Simulation summary

ωB97M-V//ωB97X-D3(BJ) predicts that the gas-phase dissociative electron attachment e⁻ + Ti(OEt)3 → Ti(OEt)2 + OEt⁻ (remark: not checked against measurements) has a reaction threshold energy from thermochemistry at 0 K of 2.99 eV. PW6B95-D3(BJ)//ωB97X-D3(BJ) predicts that the product complex of the gas-phase ligand exchange Sc(N(CH3)2)3 + AlH3 → ScH(N(CH3)2)2 + AlH2(N(CH3)2) (spin multiplicity 1) (remark: not checked against measurements) has a ΔH(298 K) relative to separated reactants of -235.4 kJ/mol. RPBE at r2SCAN's lattice predicts that a Be atom occupying a Ga lattice site paired with a Cl atom occupying an O lattice site in monoclinic Ga2O3 (charge 0, at a 4-fold site of Ga and a 3-fold site of O, Cs symmetry, local vibrational mode: the 2nd highest of 2) (remark: its lab check passed, but had no case like this; may lie within the host's longitudinal optical band) has an ω_harm of 833 cm⁻¹. DFT-PBEsol gives the band of the antisymmetric Si-Cl stretch of Cl bonded to Si (mixed with the motion of the slab's own bonds; the higher in wavenumber of 2 such; one mode per cell) at the reacting site after the step O-H* + SiCl4 → O-SiCl3* + HCl on amorphous SiO2 with 4.1 OH per nm² (1.5 nm² cell) (remark: one small patch, and a learned potential made the glass; the product may have lower forms) a ⟨d⟩ of the stretching bonds of 2.018 Å.